According to r2SCAN, an O atom (bonded to 2 Ga and 2 Zn; 3.50 Å from the defect) at an O vacancy (charge 0; the missing O was bonded to 1 In, 1 Ga and 2 Zn; nearest metals In at 1.5 Å, Zn at 1.8 Å, Ga at 2.0 Å, Zn at 2.5 Å and Ga at 3.6 Å) in amorphous In-Ga-Zn oxide (In:Ga:Zn = 1:3:2) (remark: not checked against measurements; a learned potential made the glass; with the core hole its sign may differ) has an initial-state O 1s binding-energy shift (relative to its element's mean in the defect-free film) of 0.05 eV and an initial-state O 1s binding-energy shift (relative to the same atom without the defect) of 0.13 eV.
According to r2SCAN, an O atom (bonded to 3 Ga; 3.03 Å from the defect) at interstitial H (charge -1; as H on metal; nearest metals Ga at 1.5 Å, Ga at 2.5 Å, Ga at 2.8 Å, Ga at 3.0 Å and Ga at 3.2 Å) in Ga<sub>2</sub>O<sub>3</sub> with an amorphous structure (remark: not checked against measurements; a learned potential made the glass; usually not the lowest form at this charge; includes a lasting rearrangement of the glass; without the cell's charged background, about 0.2 eV higher per unit of positive charge; with the core hole its sign may differ) has an initial-state O 1s binding-energy shift (relative to its element's mean in the defect-free film) of 0.15 eV and an initial-state O 1s binding-energy shift (relative to the same atom without the defect) of -0.24 eV.
At the r2SCAN level, an O atom (bonded to 3 Ga; 3.95 Å from the defect) at interstitial H (charge -1; as a hydroxyl; nearest metals Zn at 2.4 Å, Ga at 2.5 Å, In at 2.6 Å, Zn at 2.7 Å and Zn at 2.7 Å) in amorphous 1:4:1 indium-gallium-zinc oxide (remark: not checked against measurements; a learned potential made the glass; it may ionize in a larger cell; metals trap two of the electrons, and in HSE06 such forms are almost never as stable as charge +1; without the cell's charged background, about 0.2 eV higher per unit of positive charge; with the core hole its sign may differ) shows an initial-state O 1s binding-energy shift (relative to its element's mean in the defect-free film) of -0.18 eV and an initial-state O 1s binding-energy shift (relative to the same atom without the defect) of -0.15 eV.
According to r2SCAN, an O atom (bonded to 3 In and 1 Ga; 2.90 Å from the defect) at an O vacancy holding one H (charge +1; as H on metal; the missing O was bonded to 2 In and 1 Ga; nearest metals Ga at 1.9 Å, In at 2.1 Å, In at 2.7 Å, In at 3.3 Å and In at 3.5 Å) in amorphous InGaO_x (In/Ga = 2/1) (remark: not checked against measurements; a learned potential made the glass; without the cell's charged background, about 0.2 eV higher per unit of positive charge; with the core hole its sign may differ) has an initial-state O 1s binding-energy shift (relative to its element's mean in the defect-free film) of 0.30 eV and an initial-state O 1s binding-energy shift (relative to the same atom without the defect) of 0.13 eV.
At the r2SCAN level, an O atom (bonded to 2 In and 1 Zn; 3.17 Å from the defect) at an O vacancy (charge 0; the missing O was bonded to 1 In, 1 Ga and 2 Zn; nearest metals Ga at 1.5 Å, Zn at 1.7 Å, Zn at 2.1 Å, In at 2.4 Å and Zn at 3.4 Å) in amorphous 4:2:3 indium-gallium-zinc oxide (remark: not checked against measurements; a learned potential made the glass; with the core hole its sign may differ) shows an initial-state O 1s binding-energy shift (relative to its element's mean in the defect-free film) of -0.47 eV and an initial-state O 1s binding-energy shift (relative to the same atom without the defect) of -0.12 eV.
At the r2SCAN level, an O atom (bonded to 4 In; 3.12 Å from the defect) at an O vacancy (charge 0; the missing O was bonded to 2 In and 2 Zn; nearest metals In at 1.7 Å, Zn at 1.7 Å, In at 2.4 Å, Zn at 2.7 Å and Zn at 3.1 Å) in amorphous 5:1:6 indium-gallium-zinc oxide (remark: not checked against measurements; a learned potential made the glass; with the core hole its sign may differ) shows an initial-state O 1s binding-energy shift (relative to its element's mean in the defect-free film) of -0.14 eV and an initial-state O 1s binding-energy shift (relative to the same atom without the defect) of 0.07 eV.
According to r2SCAN, an O atom (bonded to 1 In, 1 Ga and 1 Zn; 2.40 Å from the defect) at interstitial H (charge +1; as a hydroxyl; nearest metals In at 2.6 Å, Zn at 2.7 Å, In at 2.8 Å, Zn at 2.9 Å and In at 3.0 Å) in amorphous 1:2:1 indium-gallium-zinc oxide (remark: not checked against measurements; a learned potential made the glass; without the cell's charged background, about 0.2 eV higher per unit of positive charge; with the core hole its sign may differ) has an initial-state O 1s binding-energy shift (relative to its element's mean in the defect-free film) of 0.03 eV and an initial-state O 1s binding-energy shift (relative to the same atom without the defect) of -0.02 eV.
At the r2SCAN level, an O atom (bonded to 1 In and 2 Ga; 2.83 Å from the defect) at an O vacancy holding one H (charge -1; as H on metal; the missing O was bonded to 3 In and 1 Zn; nearest metals In at 2.0 Å, Zn at 2.2 Å, In at 2.3 Å, In at 2.3 Å and Ga at 3.0 Å) in amorphous 3:1:1 indium-gallium-zinc oxide (remark: not checked against measurements; a learned potential made the glass; it may ionize in a larger cell; metals trap two of the electrons, and in HSE06 such forms are almost never as stable as charge +1; includes a lasting rearrangement of the glass; without the cell's charged background, about 0.2 eV higher per unit of positive charge; with the core hole its sign may differ) shows an initial-state O 1s binding-energy shift (relative to its element's mean in the defect-free film) of 0.01 eV and an initial-state O 1s binding-energy shift (relative to the same atom without the defect) of 0.31 eV.
At the r2SCAN level, an O atom (bonded to 1 In and 2 Ga; 2.65 Å from the defect) at an O vacancy holding one H (charge -1; as H on metal; the missing O was bonded to 1 In and 2 Ga; nearest metals Ga at 1.8 Å, In at 2.4 Å, Ga at 2.8 Å, In at 3.4 Å and Ga at 3.5 Å) in amorphous 3:2:1 indium-gallium-zinc oxide (remark: not checked against measurements; a learned potential made the glass; it may ionize in a larger cell; metals trap two of the electrons, and in HSE06 such forms are almost never as stable as charge +1; without the cell's charged background, about 0.2 eV higher per unit of positive charge; with the core hole its sign may differ) shows an initial-state O 1s binding-energy shift (relative to its element's mean in the defect-free film) of 0.31 eV and an initial-state O 1s binding-energy shift (relative to the same atom without the defect) of 0.14 eV.
According to r2SCAN, an O atom (bonded to 1 In and 2 Ga; 2.70 Å from the defect) at interstitial H (charge +1; as a hydroxyl; nearest metals Ga at 2.4 Å, Ga at 2.5 Å, Ga at 2.7 Å, Ga at 2.7 Å and In at 3.5 Å) in amorphous In-Ga oxide (In:Ga = 1:5) (remark: not checked against measurements; a learned potential made the glass; includes a lasting rearrangement of the glass; without the cell's charged background, about 0.2 eV higher per unit of positive charge; with the core hole its sign may differ) has an initial-state O 1s binding-energy shift (relative to its element's mean in the defect-free film) of 0.10 eV and an initial-state O 1s binding-energy shift (relative to the same atom without the defect) of 0.06 eV.
At the r2SCAN level, an O atom (bonded to 4 In; 3.26 Å from the defect) at an O vacancy (charge +2; the missing O was bonded to 3 In; nearest metals In at 2.1 Å, In at 2.2 Å, In at 2.5 Å, In at 3.4 Å and In at 3.8 Å) in In<sub>2</sub>O<sub>3</sub> with an amorphous structure (remark: not checked against measurements; a learned potential made the glass; without the cell's charged background, about 0.2 eV higher per unit of positive charge; with the core hole its sign may differ) shows an initial-state O 1s binding-energy shift (relative to its element's mean in the defect-free film) of -0.34 eV and an initial-state O 1s binding-energy shift (relative to the same atom without the defect) of 0.10 eV.
According to r2SCAN, an O atom (bonded to 2 In and 2 Zn; 3.20 Å from the defect) at interstitial H (charge -1; as H on metal; nearest metals In at 1.9 Å, Zn at 2.0 Å, In at 2.2 Å, In at 3.2 Å and In at 3.2 Å) in amorphous In-Zn oxide (In:Zn = 1:2) (remark: not checked against measurements; a learned potential made the glass; usually not the lowest form at this charge; without the cell's charged background, about 0.2 eV higher per unit of positive charge; with the core hole its sign may differ) has an initial-state O 1s binding-energy shift (relative to its element's mean in the defect-free film) of -0.17 eV and an initial-state O 1s binding-energy shift (relative to the same atom without the defect) of -0.07 eV.
At the r2SCAN level, an O atom (bonded to 4 Zn; 3.69 Å from the defect) at an O vacancy (charge 0; the missing O was bonded to 1 Ga and 3 Zn; nearest metals Zn at 1.5 Å, Ga at 1.6 Å, Zn at 2.0 Å, Zn at 2.7 Å and Zn at 3.5 Å) in amorphous In-Ga-Zn oxide (In:Ga:Zn = 1:3:6) (remark: not checked against measurements; a learned potential made the glass; with the core hole its sign may differ) shows an initial-state O 1s binding-energy shift (relative to its element's mean in the defect-free film) of 0.03 eV and an initial-state O 1s binding-energy shift (relative to the same atom without the defect) of -0.19 eV.
At the r2SCAN level, an O atom (of a hydroxyl; neighbours Zn at 1.98 Å (which has 4 O), Zn at 2.07 Å (5 O), Zn at 2.40 Å (5 O); H at 0.977 Å; 0.98 Å from the defect) at interstitial H (charge +1; as a hydroxyl; nearest metals Zn at 2.4 Å, Zn at 2.5 Å, Zn at 2.6 Å, Zn at 2.8 Å and Zn at 2.8 Å) in amorphous GaZnO_x (Ga/Zn = 1/5) (remark: not checked against measurements; a learned potential made the glass; without the cell's charged background, about 0.2 eV higher per unit of positive charge; with the core hole its sign may differ) shows an initial-state O 1s binding-energy shift (relative to its element's mean in the defect-free film) of 0.19 eV and an initial-state O 1s binding-energy shift (relative to the same atom without the defect) of 0.79 eV.
According to r2SCAN, an O atom (bonded to 2 Ga and 1 Zn; 3.79 Å from the defect) at interstitial H (charge -1; as a hydroxyl; nearest metals Ga at 2.3 Å, Ga at 2.4 Å, Ga at 2.6 Å, Zn at 2.7 Å and Ga at 3.1 Å) in amorphous GaZnO_x (Ga/Zn = 5/1) (remark: not checked against measurements; a learned potential made the glass; metals trap two of the electrons; without the cell's charged background, about 0.2 eV higher per unit of positive charge; with the core hole its sign may differ) has an initial-state O 1s binding-energy shift (relative to its element's mean in the defect-free film) of -0.45 eV and an initial-state O 1s binding-energy shift (relative to the same atom without the defect) of -0.50 eV.
At the r2SCAN level, an O atom (bonded to 2 In and 1 Ga; 3.73 Å from the defect) at an O vacancy (charge 0; the missing O was bonded to 3 In; nearest metals In at 1.8 Å, In at 2.0 Å, In at 2.5 Å, Zn at 3.4 Å and Ga at 3.5 Å) in amorphous 2:3:1 indium-gallium-zinc oxide (remark: not checked against measurements; a learned potential made the glass; with the core hole its sign may differ) shows an initial-state O 1s binding-energy shift (relative to its element's mean in the defect-free film) of -0.33 eV and an initial-state O 1s binding-energy shift (relative to the same atom without the defect) of -0.05 eV.
At the r2SCAN level, an O atom (bonded to 1 In and 2 Ga; 3.98 Å from the defect) at an O vacancy holding two H (charge 0; as two H on metals; the missing O was bonded to 3 In and 1 Ga; nearest metals In at 2.1 Å, Ga at 2.2 Å, In at 2.3 Å, In at 2.4 Å and In at 3.3 Å) in amorphous InGaO_x (In/Ga = 3/1) (remark: not checked against measurements; a learned potential made the glass; with the core hole its sign may differ) shows an initial-state O 1s binding-energy shift (relative to its element's mean in the defect-free film) of -0.21 eV and an initial-state O 1s binding-energy shift (relative to the same atom without the defect) of -0.06 eV.
At the r2SCAN level, an O atom (neighbours In at 2.08 Å (which has 5 O), In at 2.09 Å (5 O), Zn at 2.13 Å (3 O), In at 2.45 Å (6 O); 3.12 Å from the defect) at an O vacancy holding two H (charge 0; as two H on metals; the missing O was bonded to 2 In and 2 Zn; nearest metals In at 2.1 Å, Zn at 2.3 Å, In at 2.4 Å, Zn at 2.6 Å and Zn at 3.7 Å) in amorphous 5:1:3 indium-gallium-zinc oxide (remark: not checked against measurements; a learned potential made the glass; with the core hole its sign may differ) shows an initial-state O 1s binding-energy shift (relative to its element's mean in the defect-free film) of 0.32 eV and an initial-state O 1s binding-energy shift (relative to the same atom without the defect) of 0.55 eV.
At the r2SCAN level, an O atom (bonded to 1 Ga and 2 Zn; 2.89 Å from the defect) at an O vacancy with one H 2.2 Å away (charge -1; as H on metal; the missing O was bonded to 2 Ga and 2 Zn; the metals nearest to the vacant site are Ga at 1.4 Å, Ga at 1.6 Å, Zn at 2.1 Å, Zn at 2.6 Å and Zn at 2.7 Å) in amorphous GaZnO_x (Ga/Zn = 1/1) (remark: not checked against measurements; a learned potential made the glass; metals trap two of the electrons; without the cell's charged background, about 0.2 eV higher per unit of positive charge; with the core hole its sign may differ) shows an initial-state O 1s binding-energy shift (relative to its element's mean in the defect-free film) of -0.50 eV and an initial-state O 1s binding-energy shift (relative to the same atom without the defect) of -0.09 eV.
According to r2SCAN, an O atom (bonded to 1 In and 2 Ga; 3.72 Å from the defect) (the lower in shift of 2 such) at interstitial H (charge -1; as a hydroxyl; nearest metals In at 2.4 Å, Ga at 2.6 Å, In at 2.8 Å, Ga at 3.1 Å and Ga at 3.3 Å) in amorphous InGaO_x (In/Ga = 1/1) (remark: not checked against measurements; a learned potential made the glass; metals trap two of the electrons, and in HSE06 such forms are almost never as stable as charge +1; without the cell's charged background, about 0.2 eV higher per unit of positive charge; with the core hole its sign may differ) has an initial-state O 1s binding-energy shift (relative to its element's mean in the defect-free film) of -0.46 eV and an initial-state O 1s binding-energy shift (relative to the same atom without the defect) of -0.02 eV.
According to r2SCAN, an O atom (bonded to 3 In and 1 Zn; 3.34 Å from the defect) at an O vacancy with one H 2.8 Å away (charge -1; as H on metal; the missing O was bonded to 3 In; the metals nearest to the vacant site are In at 1.4 Å, Zn at 2.0 Å, Zn at 2.4 Å, In at 2.5 Å and Zn at 3.2 Å) in amorphous InZnO_x (In/Zn = 2/1) (remark: not checked against measurements; a learned potential made the glass; the structure isn't a minimum in HSE06; it may ionize in a larger cell; metals trap two of the electrons, and in HSE06 such forms are almost never as stable as charge +1; without the cell's charged background, about 0.2 eV higher per unit of positive charge; with the core hole its sign may differ) has an initial-state O 1s binding-energy shift (relative to its element's mean in the defect-free film) of 0.01 eV and an initial-state O 1s binding-energy shift (relative to the same atom without the defect) of -0.09 eV.
At the r2SCAN level, an O atom (bonded to 1 In and 2 Ga; 2.70 Å from the defect) at an O vacancy holding one H (charge +1; as H on metal; the missing O was bonded to 3 Ga; nearest metals Ga at 1.9 Å, Ga at 1.9 Å, Ga at 2.6 Å, In at 3.2 Å and Ga at 3.3 Å) in amorphous In-Ga oxide (In:Ga = 1:2) (remark: not checked against measurements; a learned potential made the glass; without the cell's charged background, about 0.2 eV higher per unit of positive charge; with the core hole its sign may differ) shows an initial-state O 1s binding-energy shift (relative to its element's mean in the defect-free film) of -0.49 eV and an initial-state O 1s binding-energy shift (relative to the same atom without the defect) of -0.10 eV.
According to r2SCAN, an O atom (bonded to 3 In; 2.88 Å from the defect) at an O vacancy holding one H (charge +1; as H on metal; the missing O was bonded to 1 In and 3 Zn; nearest metals Zn at 2.0 Å, In at 2.2 Å, Zn at 2.3 Å, In at 3.0 Å and Zn at 3.1 Å) in amorphous InZnO_x (In/Zn = 1/1) (remark: not checked against measurements; a learned potential made the glass; includes a lasting rearrangement of the glass; without the cell's charged background, about 0.2 eV higher per unit of positive charge; with the core hole its sign may differ) has an initial-state O 1s binding-energy shift (relative to its element's mean in the defect-free film) of -0.36 eV and an initial-state O 1s binding-energy shift (relative to the same atom without the defect) of 0.10 eV.
According to r2SCAN, an O atom (bonded to 1 Ga and 2 Zn; 3.95 Å from the defect) at interstitial H (charge +1; as a hydroxyl; nearest metals Zn at 2.3 Å, Zn at 2.5 Å, Ga at 2.7 Å, Ga at 3.0 Å and In at 3.0 Å) in amorphous InGaZnO<sub>4</sub> generated with a cooling rate of 270 K/ps (remark: not checked against measurements; a learned potential made the glass; without the cell's charged background, about 0.2 eV higher per unit of positive charge; with the core hole its sign may differ) has an initial-state O 1s binding-energy shift (relative to its element's mean in the defect-free film) of -0.26 eV and an initial-state O 1s binding-energy shift (relative to the same atom without the defect) of -0.01 eV.
According to r2SCAN, an O atom (bonded to 2 Ga and 1 Zn; 3.68 Å from the defect) at interstitial H (charge -1; as H on metal; nearest metals Zn at 1.6 Å, Ga at 1.9 Å, Ga at 2.9 Å, Ga at 2.9 Å and Ga at 3.0 Å) in amorphous GaZnO_x (Ga/Zn = 2/1) (remark: not checked against measurements; a learned potential made the glass; usually not the lowest form at this charge; without the cell's charged background, about 0.2 eV higher per unit of positive charge; with the core hole its sign may differ) has an initial-state O 1s binding-energy shift (relative to its element's mean in the defect-free film) of -0.38 eV and an initial-state O 1s binding-energy shift (relative to the same atom without the defect) of -0.08 eV.
At the r2SCAN level, an O atom (bonded to 1 Ga and 2 Zn; 3.16 Å from the defect) at interstitial H (charge +1; as a hydroxyl; nearest metals Zn at 2.2 Å, Ga at 2.5 Å, Zn at 2.5 Å, Zn at 2.9 Å and Ga at 3.0 Å) in amorphous GaZnO_x (Ga/Zn = 1/2) (remark: not checked against measurements; a learned potential made the glass; without the cell's charged background, about 0.2 eV higher per unit of positive charge; with the core hole its sign may differ) shows an initial-state O 1s binding-energy shift (relative to its element's mean in the defect-free film) of -0.21 eV and an initial-state O 1s binding-energy shift (relative to the same atom without the defect) of 0.05 eV.
According to r2SCAN, an O atom (bonded to 3 In; 2.74 Å from the defect) at an O vacancy holding two H (charge +2; as one H on metal and a hydroxyl; the missing O was bonded to 2 In and 1 Ga; nearest metals Ga at 1.8 Å, In at 2.0 Å, In at 2.3 Å, In at 3.2 Å and In at 3.5 Å) in amorphous 10:1:1 indium-gallium-zinc oxide (remark: not checked against measurements; a learned potential made the glass; without the cell's charged background, about 0.2 eV higher per unit of positive charge; with the core hole its sign may differ) has an initial-state O 1s binding-energy shift (relative to its element's mean in the defect-free film) of -0.05 eV and an initial-state O 1s binding-energy shift (relative to the same atom without the defect) of 0.12 eV.
According to r2SCAN, an O atom (bonded to 1 In, 2 Ga and 1 Zn; 3.71 Å from the defect) at interstitial H (charge +1; as a hydroxyl; nearest metals Ga at 2.5 Å, Ga at 2.5 Å, Zn at 2.6 Å, In at 2.7 Å and In at 2.7 Å) in amorphous In-Ga-Zn oxide (In:Ga:Zn = 2:1:2) (remark: not checked against measurements; a learned potential made the glass; includes a lasting rearrangement of the glass; without the cell's charged background, about 0.2 eV higher per unit of positive charge; with the core hole its sign may differ) has an initial-state O 1s binding-energy shift (relative to its element's mean in the defect-free film) of 0.48 eV and an initial-state O 1s binding-energy shift (relative to the same atom without the defect) of -0.36 eV.
According to r2SCAN, an O atom (bonded to 4 In; 3.69 Å from the defect) at two interstitial H from a split H2 (charge 0; as one H on metal and a hydroxyl; the metals nearest to either H are In at 1.8 Å, Zn at 2.3 Å, In at 2.6 Å, In at 2.8 Å and In at 3.2 Å) in amorphous InZnO_x (In/Zn = 5/1) (remark: not checked against measurements; a learned potential made the glass; with the core hole its sign may differ) has an initial-state O 1s binding-energy shift (relative to its element's mean in the defect-free film) of -0.16 eV and an initial-state O 1s binding-energy shift (relative to the same atom without the defect) of 0.04 eV.